Calculated properties

When an F atom (in CF2; bonded to C; one of 2 alike) of reacted CF2 (inserted into a surface Si-Si bond) on fluorine-passivated Si(100)-2×1 surface with a single F on every dimer atom (surface coverage 0.85 nm⁻²) is calculated with r2SCAN+rVV10 (remark: other products may be lower), the bond length F-C is 1.39 Å and the height above the adsorbate-free surface's top heavy atom is 0.3 Å. We ran r2SCAN+rVV10 on an F atom (bonded to C; one of 3 alike) of intact adsorbed CF3COOH on pristine Co(0001) (surface coverage 1.19 nm⁻²) and found that its bond length F-C is 1.34 Å and its height above the adsorbate-free surface's top heavy atom is 3.2 Å.